We ran ωB97X-D3(BJ) on the transition state of the gas-phase oxidative addition Ru(C2H5)Cp(CO) + HBr → RuH(C2H5)CpBr(CO) (singlet path) and found that its bond-breaking Br···H distance is 1.44 angstrom, its order of the breaking bromine-hydrogen bond from Mayer analysis is 0.88, its Ru-Br distance (forming bond) is 2.65 angstrom, its Mayer bond order (MBO) of the Ru–Br bond being formed is 0.43, its Ru-H distance (forming bond) is 2.42 angstrom and its Mayer bond order (MBO) of the Ru–H bond being formed is 0.06.